At the r2SCAN+D3(BJ)-ATM level, the (010) surface of ordered Ge0.5Si0.5O2 (No. 14) (film thickness 6.6 Å) shows a surface energy of 1.40 J/m2.

According to EAM (force field), TaW3 (No. 166) has a shear modulus (Hill average) of 131.2 GPa, a Young's modulus (Hill average) of 340.4 GPa, an elastic constant C11 of 458.2 GPa, an elastic constant C12 of 193.1 GPa, an elastic constant C13 of 185.5 GPa and an elastic constant C33 of 470.9 GPa.

At the HSE06@PBE level, sodium hexafluorobismuthate (NaBiF6) (No. 225) shows a theoretical smallest direct gap of 5.236 eV.

At the PET-OMat-S (machine-learned potential) level, K4ZnAsP (R3m) shows a formation energy of -0.44 eV/atom.

At the DFT (PBE) level, Al4Co3Ru (No. 229) shows a bulk modulus of 186 GPa.

At the r2SCAN+D3(BJ) level, a sheet of ZrSSe (C2/m) (2 layers) shows an electron effective mass of 0.59 m_e.

According to r2SCAN+rVV10, the (100) surface of LiFeP (P4/nmm) (3.7 Å film) (remark: doubtful) has a density of states within about 0.2 eV of the Fermi level of 0.753 states/eV per atom.

At the r2SCAN meta-GGA level, ordered GaAs0.25Sb0.75 (No. 8) shows a volume of 27.3 Å³/atom.

At the DFT (PBE) level, the (001) surface of θ-aluminum(III) oxide (film thickness 5.5 Å) shows an ionization potential of 6.54 eV.

At the WC level, diindium trisulfide (In2S3) (No. 167) shows a shear modulus (Hill average) of 23.84 GPa, a Young's modulus (Hill average) of 64.89 GPa, an elastic constant C11 of 124.7 GPa, an elastic constant C12 of 72.24 GPa, an elastic constant C13 of 52.36 GPa and an elastic constant C33 of 105.3 GPa.

According to DFT (PBE), the (100) surface of Fe5Ni2 (C2/m) (4.1 Å film) has a theoretical band gap of 0.00 eV.

At the r2SCAN meta-GGA level, ordered In0.5Ga0.5Te0.5Se0.5 (No. 46) shows a volume of 28.6 Å³/atom.

According to DFT (PBEsol), AgMgZn (Cmcm) has a density of states within about 0.4 eV of the Fermi level of 0.279 states/eV per atom and a highest zone-centre vibration of the computed cell of 359.1 cm⁻¹.

At the RPBE level, tin on the gallium site (Sn_Ga) in indium gallium zinc oxide (InGaZnO4) (No. 160) (1 in every 4 substituted) (remark: doubtful: it includes the strain energy of another functional's geometry) shows a substitution energy of 2.08 eV.

At the PBE+D3(BJ) level, a free-standing 2D crystal of iron monosulfide (FeS) (No. 129) (1 monolayer) shows a mean distance to the nearest neighbour of 2.173 Å, a height between the outermost atoms of 2.474 Å and a lattice constant a of 3.573 Å.

According to DFT (PBE), the (110) surface of ordered Ta0.5Nb0.5C (No. 123) (film thickness 4.4 Å) (remark: doubtful: it includes the strain energy of another functional's geometry) has a surface energy of 1.61 J/m2.